Calculated properties

HSE06-D3(BJ) on r2SCAN+rVV10 geometries gives 1L-WS₂ on polar 1L-CuGaP₂Se₆ (2×2 on 1×1 cells, the polar layer strained to fit, the polar layer's dipole away from WS2, which lies on its side without the Cu) (remark: not checked against measurements) an electrostatic potential step (vacuum above minus below) of -0.353 V. DD-r2SCAN gives a pair made of a La vacancy and a F dopant on an O site (V_La–F_O) in A-type La₂O₃ (in its lowest form at each charge) (remark: the supercell may bias an open shell's anisotropy; not checked against measurements) a slope of the formation energy with tensile biaxial strain in the (001) plane (charge -3, Fermi level at the valence band top) of -152 meV/%, a slope of the formation energy with tensile strain under uniaxial stress along [100] (charge -3, Fermi level at the valence band top, minimum over orientations) of -29 meV/% and a slope of the formation energy with tensile strain under uniaxial stress along [100] (charge -3, Fermi level at the valence band top, maximum over orientations) of -29 meV/%. rev-vdW-DF2 gives Cl adatom on Si-terminated NiSi₂(111) a shortest bond from adsorbate Cl to surface Si of 2.10 Å. r2SCAN+rVV10 gives B-doped brookite TiO₂ (2 B on Ti sites and 1 oxygen vacancy per 8 f.u.) (lowest arrangement found, stress-free) (remark: this method missed its lab check; the rutile cell is probably only metastable; the brookite cell is partly reconstructed; these methods wrongly put other TiO2 phases below rutile; the brookite cell's phonons weren't tested) an energy relative to the rutile phase of -60.2 meV per formula unit. RPBE//rev-vdW-DF2 predicts that HF adsorbed on Co(0001) (remark: the same calculation in rev-vdW-DF2 missed its lab check) has an adsorption energy (negative if bound) of -0.05 eV. HSE06 hybrid DFT gives Mg on Ga's site next to interstitial F in wurtzite GaN (P63mc) (in its lowest form at each charge) (remark: not checked against measurements) a relaxation volume (charge -1, Fermi level at the valence band top) of 12.3 Å³, a relaxation volume (charge -1, Fermi level at the conduction band bottom) of 6.2 Å³, a slope of the formation energy with tensile biaxial strain in the (001) plane (charge -1, Fermi level at the valence band top) of -178 meV/%, a slope of the formation energy with tensile strain under uniaxial stress along [100] (charge -1, Fermi level at the valence band top, minimum over orientations) of -73 meV/% and a slope of the formation energy with tensile strain under uniaxial stress along [100] (charge -1, Fermi level at the valence band top, maximum over orientations) of -54 meV/%. RPBE//rev-vdW-DF2 predicts that CH2CNCH2 adsorbed on Al-terminated θ-CuAl2(001) (remark: the same calculation in rev-vdW-DF2 missed its lab check; the surface itself rearranges) has a formation energy (against CH4(g), NH3(g) and H2(g)) of 3.96 eV. PBE0-D3(BJ) on r2SCAN+rVV10 geometries gives the reaction In-O + H2O → In-OH + H-O of one molecule with one In-O bond in amorphous phase of InGaZnO₄ (at one 2.13 Å bond picked for a low transition state, with the attacked In bonded to 5 O, and the leaving O to 1 Ga and 2 In at angles of 94° and 120° to the bond) (remark: barely checked against measurements; a learned potential made the glass; probably about 0.2 eV too low, to judge by coupled cluster on molecules; the search is unsure in glasses with a metal; the attacked bond doesn't fully break) a transition-state energy (relative to the free gas and the empty glass) of 0.08 eV.